First-principles data

With r2SCAN+rVV10, we obtain for Hf(OEt)4 adsorbed on hydroxylated monoclinic ZrO2(-111), with 4.5 bridging OH per nm² (not dissociated, surface concentration 0.56E14 cm-2) (remark: a bond of the surface opens) an energy cost of deforming the surface to its adsorbed geometry of 1.41 eV, a deformation energy of the adsorbate of 2.23 eV, an adsorbate-surface interaction energy E_int at the adsorbed geometry of -7.90 eV and a nonlocal correlation contribution to the adsorption energy (dispersion) of -0.99 eV.
With RPBE//rev-vdW-DF2, we obtain for the reaction O2* → 2 O* on Ru(0001) precovered with 2.0 tmm per nm² (1.02 nm² cell, tmm: trimethylenemethane) (remark: an adsorbed state may be short-lived; it may split as it lands; no saddle, as the path falls straight to the products; the top lies below the separated reactants or products) a barrier along the proposed path, relative to the adsorbed reactant of -0.06 eV.